With HISS+SOC, we obtain for hexagonal ZnCsAs(11-20) (P-6m2, no. 187) (6.3 Å film) a calculated min. direct gap of 1.889 eV.

With HSE06 hybrid DFT, we obtain for cubic GaAgCs₂Cl₆(110) (Fm-3m, no. 225) (7.2 Å film) a calculated min. direct gap of 3.698 eV.

Calculations on tetragonal Zn₂CdMg₂Se₅(100) (I-4m2, no. 119) (6.2 Å film) with HSE06 hybrid DFT yield a calculated min. direct gap of 2.708 eV.

Calculations on SnAt2 (P63mc) with DFT (PBEsol) yield a calculated min. direct gap of 0.957 eV.

With HSE06 hybrid DFT, we obtain for CaF2-type uranium dinitride(111) (15.1 Å film) a calculated min. direct gap of 1.766 eV.

With HSE06 hybrid DFT, we obtain for the (001) face of monoclinic lanthanum titanium trioxide (LaTiO₃) (C2/m, no. 12) (11.7 Å film) a calculated min. direct gap of 0.323 eV. Experimentally, bulk LaTiO3 (orthorhombic perovskite, Pnma) has a band gap of 0.2 eV (Mott gap).

With HSEsol, we obtain for rhombohedral Sn₂Pb₃Se₂Te₃(11-20) (R3m, no. 160) (4.4 Å film) a calculated min. direct gap of 1.715 eV.

With optPBE-vdW, we obtain for hexagonal KHBr₂(11-20) (P6₃/mmc, no. 194) (12.8 Å film) a calculated min. direct gap of 4.108 eV.

Calculations on orthorhombic LaCN₂F (Cmcm, no. 63) with r2SCAN+SOC yield a calculated min. direct gap of 3.128 eV.

With MS0, we obtain for orthorhombic SnAu₂BaS₄(010) (I222, no. 23) (11.5 Å film) a calculated min. direct gap of 1.846 eV.

Calculations on monoclinic CdMgTe₂(010) (Cm, no. 8) (6.9 Å film) with HSE06 hybrid DFT yield a calculated min. direct gap of 2.752 eV.

With PBEsol+D3(BJ), we obtain for orthorhombic potassium peroxide (KO) (Cmce, no. 64) a calculated min. direct gap of 2.412 eV.

With DFT (PBEsol), we obtain for a (110) film of ScCuSe2 (about 11 Å thick (on the ordered crystal's own axes)) a calculated min. direct gap of 1.131 eV.

With HISS+SOC, we obtain for a sheet of CaTlI3 (P21/m) (2 layers) a calculated min. direct gap of 3.835 eV.

Calculations on rhombohedral MgS₂ (R-3m, no. 166) with HSE06@PBE yield a calculated min. direct gap of 2.123 eV.

With HISS, we obtain for a sheet of Pd2S3 (Pmmn) (1 layer) a calculated min. direct gap of 1.955 eV.